Within r2SCAN, In2Ca3As4 (Pnnm, orthorhombic) is found to have a net magnetic moment of 0.0 μB per atom.

Within PBE, La3Tb2Mg3 (Pn-3m) is found to have a shear modulus of 11 GPa and a Young's modulus of 31 GPa.

GdTaPt6 (Fm-3m) was studied in r2SCAN, where its formation energy equals -0.8 eV per atom.

Yb2O3 (C2/m, monoclinic) was studied in PBEsol with Hubbard-I f levels, where its theoretical gap in the Hubbard-I limit, where it is zero or a 4f level sets it equals 4.1 eV.

Within r2SCAN+rVV10, NaAs2F7 (Pnnm, orthorhombic) is found to have a net magnetic moment of 0.0 μB per atom.

Within PBE, GaFe3Ge2 (P6/mmm, hexagonal) is found to have a largest atomic moment of 1.74 μB, a magnetisation of 0.00 T, a size of the spin polarisation at Fermi level of 0.0 % and a lead of parallel spins over the best other order of -18 meV per magnetic atom.

YOs4B4 (P42/n) was studied in r2SCAN, where its volume equals 13 Å³ per atom.

MgIrO4 (I41md) was studied in r2SCAN, where its net magnetic moment equals 0.0 μB per atom.

YRh3Si2 (Imma) was studied in r2SCAN, where its formation energy equals -1.1 eV per atom.

Within r2SCAN, Co2YSi5 (P4mm, tetragonal) is found to have a formation energy of -0.5 eV per atom.

FeBa2SbO6 (Fm-3m, cubic) was studied in HSE06, where its largest atomic moment equals 4.06 μB, its magnetisation equals 0.00 T and its lead of parallel spins over the best other order equals -39 meV per magnetic atom.

Y2CaNaF9 (P6_3, hexagonal) was studied in the Bethe-Salpeter equation (on r2SCAN's bands), where its binding energy of the lowest singlet exciton by the Bethe-Salpeter equation equals 1.812 eV, its separation of the lowest singlet from the first that isn't dark equals 14 meV and its height of the lowest singlet exciton above the lowest triplet equals 133.2 meV.

HgRb2S2 (C2/m, monoclinic) was studied in r2SCAN+rVV10, where its net magnetic moment equals 0.0 μB per atom.

MgBe2Se3 (Cmc21) was studied in r2SCAN+rVV10, where its net magnetic moment equals 0.0 μB per atom.

InNaCs2H6 (Fm-3m, cubic) (gap: G0W0, wavelength: 589, thickness: 500) was studied in r2SCAN with independent particles and G0W0's gap, where its spread of the onset of absorption between polarisations equals 0.00 eV, its absorption coefficient at 589 nm equals 0.00 per μm, its electronic permittivity by independent particles equals 3.30 and its Abbe number equals 27.7.

CaSi5P5F2 (P-3m1) was studied in r2SCAN+rVV10, where its net magnetic moment equals 0.0 μB per atom.